Relaxed structures from a DFT study of these cases:
- an O vacancy with added F near the interface of amorphous HfO2 on amorphous Al2O3
- an O vacancy near the interface of amorphous HfO2 on amorphous Al2O3

They can include metastable forms and reference structures, such as a clean host or a free molecule. Learned potentials proposed many of the starting structures, and made any amorphous part.

A periodic cell (Al52FHf40O157, charge +1), relaxed in HSE06:
250
Lattice="11 0 0 0 11 0 0 0 23.3476" pbc="T T T"
Al 3.315 7.168 0.013
O 0.763 4.519 0.149
Hf 0.056 6.556 0.232
Hf 1.2 9.505 0.348
Hf 4.705 2.29 0.426
O 2.417 0.175 0.54
O 9.68 3.074 0.509
O 3.766 5.462 0.528
O 7.152 7.273 0.599
Hf 8.18 1.835 0.793
Hf 4.535 9.994 0.971
Hf 8.095 8.944 1.084
O 1.758 7.609 1.154
O 10.086 8.239 1.156
O 4.431 7.829 1.327
O 8.604 10.981 1.477
O 7.467 4.994 1.578
O 0.998 1.944 1.679
Hf 5.351 5.813 1.849
O 6.335 9.822 1.803
O 5.069 3.754 1.943
O 4.415 1.152 2.001
O 10.188 5.649 2.014
Hf 0.082 3.775 2.141
O 0.911 9.836 2.367
O 7.077 1.762 2.613
O 3.458 9.941 2.648
Hf 2.357 0.722 2.75
O 1.643 4.407 3.051
Hf 2.911 8.006 3.051
Hf 10.687 8.304 3.161
O 8.458 9.019 3.168
Hf 8.439 5.265 3.306
O 3.919 6.288 3.325
Hf 7.404 10.89 3.357
O 9.548 3.494 3.532
O 6.615 6.465 3.506
Hf 5.287 2.638 3.65
O 1.214 7.157 3.688
O 3.474 1.839 4.124
O 9.434 6.949 4.208
O 7.092 3.974 4.33
O 1.258 0.856 4.438
O 8.977 0.566 4.479
O 4.503 4.241 4.584
Hf 2.584 5.184 4.593
Hf 7.484 7.931 4.741
O 6.411 9.755 4.761
O 3.23 8.511 4.948
Hf 8.393 2.511 5.035
O 10.78 9.139 4.986
O 6.457 1.569 5.136
Hf 10.77 0.099 5.474
O 1.884 3.543 5.579
Hf 5.714 5.565 5.591
O 7.75 6.039 5.772
O 5.766 7.585 5.852
Hf 4.64 9.278 6.015
O 4.159 0.248 6.056
Hf 2.624 1.648 6.076
O 1.315 6.079 6.061
Hf 10.475 7.189 6.146
O 10.282 2.08 6.188
O 10.043 5.115 6.19
O 8.606 8.559 6.268
O 3.812 5.839 6.479
O 1.413 0.035 6.827
O 4.311 2.785 6.921
O 8.118 3.18 6.904
Hf 0.64 4.157 7.032
Hf 5.645 1.226 7.136
O 0.862 8.199 7.373
O 9.905 10.626 7.411
O 7.735 0.821 7.478
O 6.262 5.01 7.486
Hf 8.372 5.101 7.495
Hf 2.558 6.964 7.646
Hf 7.923 9.84 7.577
O 5.878 10.125 7.677
O 1.587 2.454 7.845
O 3.682 8.716 7.831
O 9.52 6.864 7.965
Hf 9.418 1.801 8.071
O 1.494 5.369 8.424
Hf 0.673 9.976 8.359
O 10.041 3.851 8.457
Hf 4.826 4.036 8.512
O 3.835 0.801 8.642
O 5.949 2.343 8.836
O 4.103 5.93 9.274
O 10.997 0.817 9.376
O 8.392 9.282 9.38
Hf 4.288 9.968 9.408
Hf 2.226 1.68 9.611
O 3.208 3.535 9.68
O 8.162 5.421 9.678
O 2.136 10.358 9.763
Hf 9.502 7.44 9.897
O 8.879 2.183 9.997
O 2.264 7.343 9.971
O 5.783 8.492 9.999
O 0.014 8.727 9.955
Hf 2.222 5.253 10.293
O 5.855 0.012 10.414
Hf 9.687 4.004 10.535
O 5.739 4.068 10.524
O 0.834 3.788 10.566
Hf 5.617 1.99 10.84
Hf 4.506 7.175 10.853
Al 7.002 5.116 11.044
O 10.506 6.041 10.988
Hf 7.218 9.639 11.062
O 3.745 1.563 11.25
O 3.665 9.001 11.248
Hf 10.204 0.828 11.306
Hf 1.564 8.931 11.392
O 8.402 7.906 11.501
O 1.306 1.445 11.589
O 8.254 0.278 11.762
O 6.24 6.482 11.879
O 8.255 4.414 12.039
O 3.24 5.96 12.005
O 10.202 2.709 12.094
O 10.989 10.12 12.125
Al 0.914 3.166 12.236
Al 2.767 1.212 12.722
O 6.458 2.087 12.681
Al 10.765 6.264 12.751
O 1.125 7.439 12.816
Al 7.483 7.333 12.954
O 6.809 9.085 12.983
O 0.663 4.77 13.089
O 2.135 10.447 13.204
Al 8.106 1.342 13.305
O 2.257 2.899 13.376
O 9.078 6.307 13.521
Al 2.753 6.596 13.623
O 4.244 0.636 13.652
O 9.828 0.758 13.655
Al 8.408 4.552 13.903
Al 0.337 10.68 13.883
F 6.629 4.613 14.03
O 3.544 8.184 13.985
Al 5.621 1.547 14.169
O 8.624 2.827 14.254
Al 3.58 10.009 14.26
O 4.41 5.863 14.448
O 7.019 0.478 14.504
Al 6.828 9.72 14.647
Al 1.528 4.072 14.685
O 6.766 7.263 14.696
O 0.858 1.195 14.893
Al 10.208 2.115 14.903
Al 4.907 7.536 15.008
O 1.977 5.817 15.068
Al 5.321 4.612 15.193
O 10.807 9.633 15.204
O 10.83 3.803 15.325
O 5.179 9.485 15.272
O 5.231 2.822 15.357
O 8.211 9.163 15.596
O 8.426 5.197 15.77
O 3.056 10.786 15.772
Al 8.205 7.285 15.874
Al 2.191 1.329 16.04
O 2.41 3.184 15.99
O 9.98 7.072 16.181
O 9.612 1.2 16.293
Al 9.311 10.399 16.34
Al 10.234 5.174 16.42
Al 0.052 8.449 16.495
O 4.34 7.335 16.667
Al 2.253 6.241 16.812
O 5.846 4.879 16.889
Al 4.34 10.306 16.996
Al 5.506 2.407 17.145
O 1.623 7.912 17.142
O 5.285 0.739 17.262
O 7.246 2.845 17.338
Al 7.647 4.654 17.318
O 0.71 5.492 17.342
O 7.364 7.156 17.47
Al 8.496 1.639 17.551
O 10.347 9.694 17.62
O 8.009 10.959 17.599
O 2.48 1.539 17.745
Al 2.539 3.376 17.785
Al 5.628 7.627 17.808
O 9.573 4.368 17.916
O 3.193 5.171 17.884
O 5.536 9.348 18.014
O 2.964 10.065 18.201
O 4.409 3.166 18.403
Al 4.901 4.984 18.46
Al 2.117 8.652 18.68
Al 6.891 10.231 18.704
O 1.166 3.542 18.944
Al 0.149 5.046 19.027
O 9.122 2.043 19.116
O 7.616 5.115 19.058
Al 2.687 0.504 19.25
O 5.327 6.588 19.17
Al 10.697 10.375 19.224
Al 8.015 6.953 19.265
O 9.739 6.848 19.494
O 7.661 8.841 19.504
O 0.861 0.629 19.557
Al 8.817 3.828 19.573
O 0.672 8.978 19.658
O 3.058 7.924 19.946
O 1.127 6.25 19.952
O 6.71 0.423 20.081
Al 1.006 2.307 20.197
O 2.758 1.997 20.275
O 5.354 4.442 20.262
Al 3.98 3.216 20.39
Al 0.009 7.545 20.444
O 9.453 10.779 20.378
Al 8.269 1.276 20.521
O 10.265 4.213 20.535
O 3.788 10.648 20.533
O 7.838 3.035 20.849
Al 2.695 6.316 20.779
Al 5.728 6.096 20.979
O 7.276 6.974 20.998
O 2.992 4.54 21.122
Al 3.986 8.895 21.139
Al 5.293 0.307 21.247
Al 7.259 8.712 21.215
O 5.076 2.251 21.416
O 5.674 9.377 21.527
Al 6.394 3.494 21.637
O 4.329 6.975 21.712
O 0.495 2.42 21.911
Al 9.554 10.63 22.123
O 0.064 8.073 22.153
O 8.49 1.014 22.299
Al 10.383 3.872 22.348
O 6.398 5.101 22.401
O 1.948 6.353 22.424
O 8.399 9.316 22.432
O 9.451 5.533 22.721
O 3.13 8.979 22.781
Al 2.517 4.576 22.896
O 0.082 10.947 22.887
O 5.178 0.398 23.025
O 2.838 2.814 23.231
Al 1.361 1.571 23.287
O 6.633 2.728 23.292
Al 7.782 5.738 23.315
